Simulation summary

r2SCAN+rVV10 run on trigonal RhSeF in P3m1, No. 156 finished: u_rms of Rh along c at 298 K = 0.103 angstrom, rms vibrational amplitude of rhodium in a direction perpendicular to c at 298 K = 0.073 angstrom, u_rms of Se along c at 298 K = 0.104 angstrom, rms vibrational amplitude of selenium in a direction perpendicular to c at 298 K = 0.077 angstrom, u_rms of F along c at 298 K = 0.112 angstrom, rms vibrational amplitude of fluorine in a direction perpendicular to c at 298 K = 0.113 angstrom
r2SCAN+U run on inverse weberite ZnFeF5·2H2O finished: √⟨u_a²⟩ of F at 298 K = 0.108 angstrom, b-axis RMS displacement of F at 298 K = 0.123 angstrom, u_rms of F along c at 298 K = 0.134 angstrom
DFT (r2SCAN) run on orthorhombic SrBaGe in Pnma, No. 62 finished: √⟨u_a²⟩ of Ba at 298 K = 0.138 angstrom, b-axis RMS displacement of Ba at 298 K = 0.155 angstrom, u_rms of Ba along c at 298 K = 0.140 angstrom, √⟨u_a²⟩ of Sr at 298 K = 0.133 angstrom, b-axis RMS displacement of Sr at 298 K = 0.117 angstrom, u_rms of Sr along c at 298 K = 0.125 angstrom
DFT (r2SCAN) run on trigonal NbHfLaO6 in P-31c, No. 163 finished: u_rms of La along c at 298 K = 0.071 angstrom, rms vibrational amplitude of lanthanum in a direction perpendicular to c at 298 K = 0.097 angstrom, u_rms of Hf along c at 298 K = 0.091 angstrom, rms vibrational amplitude of hafnium in a direction perpendicular to c at 298 K = 0.066 angstrom, u_rms of Nb along c at 298 K = 0.087 angstrom, rms vibrational amplitude of niobium in a direction perpendicular to c at 298 K = 0.066 angstrom
r2SCAN+rVV10 run on monoclinic CrBa5N5 in C2/m, No. 12 finished: √⟨u_a²⟩ of N at 298 K = 0.103 angstrom, b-axis RMS displacement of N at 298 K = 0.111 angstrom, u_rms of N along c at 298 K = 0.118 angstrom
r2SCAN+U run on monoclinic CoZnCa3O6 in C2/c, No. 15 finished: √⟨u_a²⟩ of Co at 298 K = 0.055 angstrom, b-axis RMS displacement of Co at 298 K = 0.057 angstrom, u_rms of Co along c at 298 K = 0.055 angstrom, √⟨u_a²⟩ of O at 298 K = 0.080 angstrom, b-axis RMS displacement of O at 298 K = 0.081 angstrom, u_rms of O along c at 298 K = 0.082 angstrom
DFT (r2SCAN) run on rhombohedral IrLaBa3O6 in R-3c, No. 167 finished: u_rms of Ba along c at 298 K = 0.082 angstrom, rms vibrational amplitude of barium in a direction perpendicular to c at 298 K = 0.082 angstrom, u_rms of La along c at 298 K = 0.064 angstrom, rms vibrational amplitude of lanthanum in a direction perpendicular to c at 298 K = 0.076 angstrom, u_rms of Ir along c at 298 K = 0.057 angstrom, rms vibrational amplitude of iridium in a direction perpendicular to c at 298 K = 0.064 angstrom
r2SCAN+rVV10 run on orthorhombic Ba4TeSe3 in Pmmm, No. 47 finished: √⟨u_a²⟩ of Ba at 298 K = 0.108 angstrom, b-axis RMS displacement of Ba at 298 K = 0.110 angstrom, u_rms of Ba along c at 298 K = 0.108 angstrom, √⟨u_a²⟩ of Te at 298 K = 0.110 angstrom, b-axis RMS displacement of Te at 298 K = 0.102 angstrom, u_rms of Te along c at 298 K = 0.107 angstrom
DFT (r2SCAN) run on monoclinic YSb3O9 in P21/m, No. 11 finished: √⟨u_a²⟩ of O at 298 K = 0.074 angstrom, b-axis RMS displacement of O at 298 K = 0.073 angstrom, u_rms of O along c at 298 K = 0.079 angstrom
DFT (r2SCAN) run on orthorhombic CsIO4 in Pnma, No. 62 finished: √⟨u_a²⟩ of O at 298 K = 0.231 angstrom, b-axis RMS displacement of O at 298 K = 0.236 angstrom, u_rms of O along c at 298 K = 0.224 angstrom
DFT (r2SCAN) run on orthorhombic CuAgS in Cmcm, No. 63 finished: √⟨u_a²⟩ of S at 298 K = 0.127 angstrom, b-axis RMS displacement of S at 298 K = 0.125 angstrom, u_rms of S along c at 298 K = 0.134 angstrom
r2SCAN+U run on VB2O4 in C2/c finished: √⟨u_a²⟩ of V at 298 K = 0.052 angstrom, b-axis RMS displacement of V at 298 K = 0.056 angstrom, u_rms of V along c at 298 K = 0.054 angstrom, √⟨u_a²⟩ of B at 298 K = 0.061 angstrom, b-axis RMS displacement of B at 298 K = 0.058 angstrom, u_rms of B along c at 298 K = 0.055 angstrom
DFT (r2SCAN) run on orthorhombic HfC2N4 in Pbcn, No. 60 finished: √⟨u_a²⟩ of N at 298 K = 0.104 angstrom, b-axis RMS displacement of N at 298 K = 0.132 angstrom, u_rms of N along c at 298 K = 0.128 angstrom
DFT (r2SCAN) run on trigonal WZrSrO6 in P-31c, No. 163 finished: u_rms of Sr along c at 298 K = 0.080 angstrom, rms vibrational amplitude of strontium in a direction perpendicular to c at 298 K = 0.110 angstrom, u_rms of Zr along c at 298 K = 0.127 angstrom, rms vibrational amplitude of zirconium in a direction perpendicular to c at 298 K = 0.085 angstrom, u_rms of W along c at 298 K = 0.103 angstrom, rms vibrational amplitude of tungsten in a direction perpendicular to c at 298 K = 0.081 angstrom
r2SCAN+U run on triclinic Mn2CoSr4O9 in P1, No. 1 finished: √⟨u_a²⟩ of Sr at 298 K = 0.083 angstrom, b-axis RMS displacement of Sr at 298 K = 0.078 angstrom, u_rms of Sr along c at 298 K = 0.078 angstrom, √⟨u_a²⟩ of Co at 298 K = 0.062 angstrom, b-axis RMS displacement of Co at 298 K = 0.117 angstrom, u_rms of Co along c at 298 K = 0.126 angstrom
DFT (r2SCAN) run on orthorhombic GaZnON in Pmc21, No. 26 finished: √⟨u_a²⟩ of Zn at 298 K = 0.073 angstrom, b-axis RMS displacement of Zn at 298 K = 0.076 angstrom, u_rms of Zn along c at 298 K = 0.083 angstrom, √⟨u_a²⟩ of Ga at 298 K = 0.067 angstrom, b-axis RMS displacement of Ga at 298 K = 0.067 angstrom, u_rms of Ga along c at 298 K = 0.067 angstrom
DFT (r2SCAN) run on tetragonal Rb2BaPt2C8N8 in P4/mmm, No. 123 finished: u_rms of Rb along c at 298 K = 0.188 angstrom, rms vibrational amplitude of rubidium in a direction perpendicular to c at 298 K = 0.187 angstrom, u_rms of Ba along c at 298 K = 0.149 angstrom, rms vibrational amplitude of barium in a direction perpendicular to c at 298 K = 0.115 angstrom, u_rms of Pt along c at 298 K = 0.148 angstrom, rms vibrational amplitude of platinum in a direction perpendicular to c at 298 K = 0.130 angstrom
r2SCAN+U run on rhombohedral MoTaMg2O6 in R3, No. 146 finished: u_rms of Mg along c at 298 K = 0.078 angstrom, rms vibrational amplitude of magnesium in a direction perpendicular to c at 298 K = 0.072 angstrom, u_rms of Ta along c at 298 K = 0.054 angstrom, rms vibrational amplitude of tantalum in a direction perpendicular to c at 298 K = 0.054 angstrom, u_rms of Mo along c at 298 K = 0.054 angstrom, rms vibrational amplitude of molybdenum in a direction perpendicular to c at 298 K = 0.053 angstrom
DFT (r2SCAN) run on Mg6CdZnO8 in P4/mmm finished: u_rms of O along c at 298 K = 0.070 angstrom, rms vibrational amplitude of oxygen in a direction perpendicular to c at 298 K = 0.071 angstrom
DFT (r2SCAN) run on hexagonal DyCoC6N6 in P63/mmc, No. 194 finished: u_rms of Dy along c at 298 K = 0.084 angstrom, rms vibrational amplitude of dysprosium in a direction perpendicular to c at 298 K = 0.086 angstrom, u_rms of Co along c at 298 K = 0.081 angstrom, rms vibrational amplitude of cobalt in a direction perpendicular to c at 298 K = 0.090 angstrom, u_rms of C along c at 298 K = 0.112 angstrom, rms vibrational amplitude of carbon in a direction perpendicular to c at 298 K = 0.127 angstrom
DFT (r2SCAN) run on monoclinic CaSeO3 in P21/c, No. 14 finished: √⟨u_a²⟩ of Ca at 298 K = 0.098 angstrom, b-axis RMS displacement of Ca at 298 K = 0.083 angstrom, u_rms of Ca along c at 298 K = 0.094 angstrom, √⟨u_a²⟩ of Se at 298 K = 0.083 angstrom, b-axis RMS displacement of Se at 298 K = 0.075 angstrom, u_rms of Se along c at 298 K = 0.080 angstrom
DFT (r2SCAN) run on MgRuSbO6 in P42nm finished: u_rms of O along c at 298 K = 0.064 angstrom, rms vibrational amplitude of oxygen in a direction perpendicular to c at 298 K = 0.077 angstrom
DFT (r2SCAN) run on tetragonal Ag2BaO4 in I41/a, No. 88 finished: u_rms of Ag along c at 298 K = 0.065 angstrom, rms vibrational amplitude of silver in a direction perpendicular to c at 298 K = 0.082 angstrom, u_rms of Ba along c at 298 K = 0.085 angstrom, rms vibrational amplitude of barium in a direction perpendicular to c at 298 K = 0.093 angstrom, u_rms of O along c at 298 K = 0.082 angstrom, rms vibrational amplitude of oxygen in a direction perpendicular to c at 298 K = 0.104 angstrom
DFT (r2SCAN) run on orthorhombic Er3O2F5 in Pnma, No. 62 finished: √⟨u_a²⟩ of Er at 298 K = 0.060 angstrom, b-axis RMS displacement of Er at 298 K = 0.068 angstrom, u_rms of Er along c at 298 K = 0.063 angstrom, √⟨u_a²⟩ of O at 298 K = 0.067 angstrom, b-axis RMS displacement of O at 298 K = 0.072 angstrom, u_rms of O along c at 298 K = 0.074 angstrom